formula & symmetry & case & method & result \\
\hline
ordered Li2S0.5Se0.5 & #166 & - & PET-OMat-S (machine-learned potential) & G_Hill 27.44 GPa; VRH-averaged elastic modulus E 66.30 GPa; elastic stiffness c11 74.85 GPa; elastic stiffness c12 20.23 GPa; elastic stiffness c13 18.93 GPa; elastic stiffness c33 74.94 GPa \\
Mg4ZnO5 & R-3m & F substituting for O (site 3 of 3), 20% F & PBEsol & lattice parameter a 2.974 angstrom; average bond length at the dopant site (6 nearest neighbors) 2.378 angstrom \\
WMo2CrN4 & P-3m1 & - & LDA & min. optical phonon freq. at Γ (imag. as negative) 109.9 cm-1 \\
orthorhombic ZnSiN2 & Pna21 & (100) surface, 7.9 Å film & PBE & ionisation energy 5.67 eV \\
NaLaZrTiO6 & P2/m & - & MACE-MPA-0 (machine-learned potential) & bulk modulus B0 160 GPa \\
Hf2Ti4C3N3 & Cm & neutral C vacancy (next to 1 Hf and 5 Ti), 36-atom cell & r²SCAN & DOS within ~0.4 eV of EF 0.282 states/eV per atom \\
Ti4NbN5 & #166 & neutral niobium antisite on the titanium site (Nb_{Ti}) (site 2 of 2), relative to the pure elements, supercell of 40 atoms & PET-OMat-S (machine-learned potential) & E_f 1.64 eV \\
Sc3B5As8 & #6 & substitutional carbon impurity at the arsenic site (C_{As}) (site 8 of 8), 1 out of 16 & PBEsol & DOS within ~0.4 eV of EF 0.320 states/eV per atom \\